DFT results

Mo₂CuAl₅ in P4/mmm, tetragonal, Hg(Al) (next to 6 Al, 2 Cu and 4 Mo), 20% Hg-doped by GGA-PBE (remark: doubtful) → density of electronic states g(E) within roughly 0.4 eV on either side of the Fermi level 0.440 states/eV per atom
AuCuSn₂ in Pnnm, orthorhombic by GGA-PBE → E_f -0.11 eV/atom
ordered In₀.₇₅Ga₀.₂₅N in Pm-3m, cubic by DFT-LDA (remark: doubtful: it includes the strain energy of another functional's geometry) → alloy formation enthalpy from the Fm-3m parent compounds GaN and InN 81.32 meV atom⁻¹
ordered Ta₀.₂₅Nb₀.₇₅Se₂ in P2/m, monoclinic, vanadium atom occupying a Nb lattice site (site 1 of 2), 1 out of 6 by GGA-PBEsol → unit cell dimension a 5.713 angstrom, cell length b 3.396 angstrom, length of lattice vector c 12.96 angstrom, ⟨dNN⟩ (dopant site, 6-fold coordination) 2.489 angstrom, ΔV_atom/V_atom -1.595 %
RbBe₂BO₃F₂ in R32, rhombohedral, neutral v(Be), 36 atoms per supercell, pure elements as reference by GGA-PBE → E_form 10.03 eV
In2GaAlO6 in R3, neutral Ga vacancy, 40-atom cell by r2SCAN meta-GGA → total magnetic moment per cell 3 Bohr magnetons, largest local spin magnetic moment μ_spin 0.469 Bohr magnetons
(010)-oriented Cs₂HfS₃ surface in P2₁/m, monoclinic, thickness t = 7.7 Å by GGA-PBE → calculated energy band gap 2.57 eV
Ta₃B₂, thin (100)-oriented layer, thickness ≈ 9 Å, Nb substituted for the outermost Ta by DFT-LDA → density of electronic states g(E) within roughly 0.2 eV on either side of the Fermi level 0.573 states/eV per atom
silicon-I, B(Si), 1 out of 54 by GGA-PBE → substitutional energy 0.85 eV
MnFe₃Co₄P₄ in Pm, monoclinic by GGA-PBEsol → mean nearest-neighbour (NN) distance of manganese for a coordination number of 13 2.581 angstrom, mean nearest-neighbour (NN) distance of iron for a coordination number of 13 2.572 angstrom
ordered InSe₀.₂₅S₀.₇₅ in Pm-3m, cubic by GGA-PBEsol (remark: doubtful: the cell and its end members may not have kept one structure) → alloy formation enthalpy from the Fm-3m parent compounds InSe and InS 7.709 meV atom⁻¹
(001)-oriented nickel surface in Fm-3m, cubic, thickness t = 7.0 Å by vdW-DF-cx → total magnetic moment per atom 0.66 μB/atom
TaWS₄ in Pm, monoclinic, free-standing 2D crystal, 1L by r2SCAN+D3(BJ) → work function 5.97 eV
ZrSSe in P1, In substituting for Zr (next to 3 S and 3 Se), 1 in 12 by rVV10 → substitutional energy 3.98 eV
MgZn2S2Se in I-4m2, (100) surface, 4.0 Å film by GGA-PBE → electron affinity 3.29 eV
orthorhombic CoTe2 in Pnnm, (010) surface, 15.7 Å film by GGA-PBEsol → density of electronic states g(E) within roughly 0.2 eV on either side of the Fermi level 0.569 states/eV per atom
(100)-oriented Zn₆TeS₂Se₃ surface in C2, monoclinic, thickness t = 17.9 Å by RPBE → ionization energy 5.40 eV
graphite (C) in P63/mmc, P substituting for C (site 1 of 2), 1 in 36 by HSE06 hybrid DFT (remark: doubtful) → total magnetic moment per cell 0.250 Bohr magnetons, largest local spin magnetic moment μ_spin 0.053 Bohr magnetons
Fe₃Pt₄Ni₅ in Pmmm, orthorhombic, Zn(Pt) (site 1 of 2), 25% Zn-doped by r2SCAN+rVV10 → density of electronic states g(E) within roughly 0.4 eV on either side of the Fermi level 0.611 states/eV per atom, spin polarization ratio near the Fermi energy -53.48 %, total magnetic moment per cell 14.46 Bohr magnetons, largest local spin magnetic moment μ_spin 3.383 Bohr magnetons
(110)-oriented MnZn surface in Pm-3m, cubic, thickness t = 6.2 Å by GGA-PBE → work function 4.43 eV
wurtzite gallium(III) phosphide, In(Ga), 1 out of 18 by GGA-PBEsol → unit cell dimension a 3.848 angstrom, length of lattice vector c 6.343 angstrom, ⟨dNN⟩ (dopant site, 4-fold coordination) 2.497 angstrom, ΔV_atom/V_atom 1.360 %
ordered HgS₀.₅Se₀.₅ in P-4m2, tetragonal, neutral v(Hg), supercell size: 32 atoms by r2SCAN meta-GGA → mean outward NN displacement Δr around the defect -0.215 angstrom, max. displacement of host atoms 0.301 angstrom
In₂AlAsSb₂ in Imm2, orthorhombic, Zn(Al), -4.5% biaxial strain in the (001) plane ({001} in the parent tetragonal cell), 1/5 doping by PBEsol+D3 (remark: doubtful: it includes the strain energy of another functional's geometry) → substitutional energy 0.78 eV
(10-10)-oriented wurtzite zinc(II) oxide surface in P6₃mc, hexagonal, thickness t = 8.4 Å by HSE06@PBE → calculated energy band gap 2.69 eV; vs experiment: bulk ZnO (P63mc): band gap = 3.2 eV (300 K)
NbSSe in P6₃mc, hexagonal, free-standing 2D crystal, 2-layer by PBE+D3(BJ) (remark: doubtful) → work function 5.86 eV
(100)-oriented LiSbF₂Br₂ surface in Pmn2₁, orthorhombic, thickness t = 5.9 Å by GGA-PBEsol → ionization energy 6.04 eV
Sn4P3 in R-3m, (10-11) surface, 10.4 Å film by GGA-PBE → mean nearest-neighbor separation 2.665 angstrom, film thickness (nucleus to nucleus) 9.640 angstrom, minimum nearest-neighbour distance 2.612 angstrom
Ba3In2O6 in I4/mmm, (101) surface, 4.1 Å film by GGA-PBE (remark: doubtful: it includes the strain energy of another functional's geometry) → E_surf 0.68 J/m²
Cd₃Br₄Cl₂ in P-1, triclinic, free-standing 2D crystal, 2-layer by HSE06@PBE → calculated minimum direct band gap 4.418 eV
(10-11)-oriented Ni₂Cu₃ surface in R-3m, rhombohedral, thickness t = 8.6 Å by GGA-PBE → work function 4.68 eV
(110)-oriented zincblende cadmium(II) sulfide surface in F-43m, cubic, thickness t = 4.2 Å by PW91 → ionization energy 5.98 eV; vs experiment: CdS (phase not stated): ionisation energy = 6.7 eV (single crystal, (110) face, 1x1 surface)
(10-10)-oriented diiron silicide surface in P-3m1, trigonal, thickness t = 6.8 Å by GGA-PBE → mean nearest-neighbor separation 2.368 angstrom, film thickness (nucleus to nucleus) 5.639 angstrom, minimum nearest-neighbour distance 2.335 angstrom